Relaxed structures from a DFT study of an ordered monolayer of the carboxylic acid C13H23F3O2 (R-COOH → RCOO* + H*, R = 12,12,12-trifluorododecyl, H* on a surface anion) on bare monoclinic HfO2(001)

They can include metastable forms, forms that only their symmetry keeps from distorting, and reference structures, such as a clean host or a free molecule. Many lattices were held, and may come from another functional. Learned potentials proposed many of the starting structures, and made any amorphous part.

A slab (26 C, 6 F, 46 H, 24 Hf and 52 O atoms), relaxed in rev-vdW-DF2 with the first 18 atoms held:
154
Lattice="-10.179 5.1842 0 -5.0895 -5.1842 0 0 0 48" pbc="T T F"
O -11.226 -1.498 1
O -6.136 -1.498 1
O -11.226 3.686 1
O -13.978 1.035 1.263
O -8.889 1.035 1.263
O -3.799 1.035 1.263
Hf -12.462 -0.235 1.895
Hf -7.373 -0.235 1.895
Hf -2.283 -0.235 1.895
Hf -4.983 -2.785 2.099
Hf -10.072 2.399 2.099
Hf -4.983 2.399 2.099
O -8.629 -1.515 2.667
O -3.539 -1.515 2.667
O -8.629 3.67 2.667
O -6.546 -3.885 2.998
O -11.635 1.299 2.998
O -6.546 1.299 2.998
O -11.336 -1.217 3.589
O -6.246 -1.209 3.571
O -11.324 3.96 3.571
O -4.22 -3.583 4.013
O -9.311 1.595 4.001
O -4.235 1.622 4.009
Hf -7.707 -2.37 4.454
Hf -2.6 -2.383 4.462
Hf -7.695 2.789 4.469
Hf -5.42 -4.979 4.831
Hf -10.51 0.214 4.839
Hf -5.446 0.235 4.827
O -3.818 -0.958 5.231
O -8.932 -1.012 5.302
O -8.929 4.151 5.304
O -6.995 -3.884 5.731
O -12.079 1.283 5.745
O -7.015 1.287 5.734
O -6.572 -1.339 6.137
O -11.646 -1.365 6.201
O -1.477 -1.362 6.155
O -4.672 -4.254 6.7
O -9.719 0.963 6.705
O -4.678 0.962 6.726
Hf -13.193 -0.259 7.109
Hf -8.083 -0.235 7.122
Hf -3.033 -0.237 7.056
Hf -5.893 -2.806 7.424
Hf -10.926 2.361 7.496
Hf -5.824 2.413 7.56
O -4.237 -1.676 7.782
O -9.25 -1.667 7.97
O -9.371 3.619 8.004
O -7.431 -3.897 8.354
O -7.323 1.248 8.384
O -12.504 1.271 8.357
O -6.913 -1.279 8.812
O -1.922 -1.286 8.764
O -12.093 -1.231 8.852
O -5.09 -3.559 9.333
O -10.157 1.609 9.365
O -5.058 1.709 9.546
Hf -3.445 -2.484 9.624
Hf -8.392 -2.51 9.831
Hf -8.619 2.859 9.905
Hf -1.117 0.135 9.972
Hf -6.351 0.268 10.121
Hf -11.407 0.262 10.166
O -4.393 -0.873 10.508
O -9.582 -0.885 10.587
O -9.971 4.1 10.755
H -3.805 -0.174 10.923
O -2.558 1.061 10.943
O -7.887 1.248 10.892
O -12.662 1.627 10.924
H -8.987 -0.169 10.96
O -7.094 -1.464 11.38
O -12.437 -1.286 11.387
O -5.957 0.098 12.415
C -6.618 -0.97 12.505
C -12.19 -0.717 12.549
O -11.262 0.128 12.559
H -6.716 -3.607 12.893
H -8.174 2.077 13.024
H -8.994 4.483 13.398
C -13.077 -1.057 13.702
C -6.931 -1.65 13.798
C -6.564 -3.144 13.879
H -8.029 -1.563 13.901
H -2.201 -0.643 14.023
C -8.055 2.618 13.977
H -5.497 -3.254 14.146
H -9.297 0.215 14.179
H -7.087 2.283 14.394
H -10.16 2.519 14.474
H -6.479 -1.067 14.615
H -12.759 -0.484 14.584
H -3.427 1.503 14.587
C -7.465 -3.85 14.894
C -9.19 2.221 14.919
C -2.154 -0.172 15.024
H -3.11 -2.827 15.165
C -9.183 0.714 15.158
H -10.336 -1.793 15.262
H -1.14 -0.378 15.418
H -4.21 -0.583 15.521
H -8.192 0.419 15.555
H -11.257 0.507 15.719
H -7.361 -3.376 15.89
C -3.207 -0.803 15.938
H -9.102 2.761 15.882
C -3.07 -2.311 16.146
C -10.266 0.2 16.1
C -10.217 -1.321 16.258
H -14.325 0.265 16.394
H -6.203 1.292 16.404
H -5.153 -2.627 16.645
H -9.211 -1.621 16.61
H -12.253 2.644 16.57
H -7.19 3.571 16.845
H -3.179 -0.298 16.924
C -4.157 -2.86 17.071
H -10.161 0.679 17.09
C -11.271 -1.883 17.212
C -14.242 0.823 17.347
C -6.094 1.784 17.39
H -7.055 -0.794 17.602
H -13.246 0.588 17.763
H -5.088 1.514 17.755
H -10.202 3.43 17.795
H -6.142 -4.63 17.878
H -4.115 -2.318 18.037
H -8.158 1.472 17.967
H -11.175 -1.395 18.201
C -5.148 -4.83 18.316
C -7.147 1.237 18.352
F -7.962 -3.028 18.603
C -7.026 -0.271 18.575
C -10.142 4.061 18.7
H -9.133 -0.635 19.004
H -6.045 -0.501 19.028
F -11.254 1.344 19.119
H -5.096 -4.217 19.236
H -2.074 -1.377 19.195
H -9.162 3.859 19.167
H -7.061 1.758 19.325
C -8.148 -0.803 19.47
C -11.264 3.677 19.668
C -8.039 -2.276 19.755
C -11.195 2.254 20.152
F -9.119 -2.752 20.45
H -8.159 -0.286 20.444
F -6.927 -2.592 20.49
H -1.064 -0.865 20.564
F -10.035 1.982 20.83
F -12.228 1.943 20.993
